DFT results

Crystal	Symmetry	Case	Functional	Remark	Result
hafnium chromium nitride (Hf$_2$CrN$_3$)	P-3m1	aluminum substitutional on chromium (Al$_{Cr}$), 1 of 8 replaced	HISS	-	net spin magnetic moment per cell 14.56 Bohr magnetons; highest spin magnetic moment among all atomic sites 2.409 Bohr magnetons
WSeTe	Pmmn	neutral Te vacancy, 24-atom cell	rev-vdW-DF2	-	theoretical largest eigenvalue gap in the neighborhood of the Fermi level 0.404 eV; theoretical occupied-unoccupied gap 0.404 eV
cesium copper manganese chloride (Cs$_2$CuMnCl$_6$)	I4/mmm	-	PBEsol+SOC	-	highest spin magnetic moment among all atomic sites 3.990 Bohr magnetons; maximum absolute local orbital moment 0.017 Bohr magnetons
intermetallic CoPdAu$_2$In	P3m1	neutral indium monovacancy (V$_{In}$), 30-atom supercell	OFR2	-	DOS near E$_F$ (about ±0.4 eV) 0.526 states/eV per atom; spin polarization ratio near the Fermi energy -0.09 %; net spin magnetic moment per cell 0.103 Bohr magnetons; highest spin magnetic moment among all atomic sites 2.051 Bohr magnetons
La$_3$Co$_2$Si$_2$N$_3$	I4/mmm	(100)-oriented surface, 3.8 Å slab	PBEsol+DMFT	-	largest screened d-shell local moment in the paramagnetic phase 0.097 Bohr magnetons; highest instantaneous on-site magnetic moment of the d electrons 1.220 Bohr magnetons
stannite Cu$_2$CdGeTe$_4$	-	indium substitutional on copper (In$_{Cu}$), 1 of 8 replaced	HSE06	-	theoretical largest eigenvalue gap in the neighborhood of the Fermi level 0.344 eV; theoretical occupied-unoccupied gap 0.000 eV
Y$_6$As$_2$PS$_3$	P-1	-	PBEsol	-	DOS near E$_F$ (about ±0.4 eV) 0.302 states/eV per atom
mercury diiodide (HgI$_2$)	-	aluminum substitutional on mercury (Al$_{Hg}$) in a sheet, 1 of 8 replaced	HSE06	doubtful: the k-mesh, or the interpolation on it, may be too coarse	E$_{vac}$ − E$_F$ 4.9 eV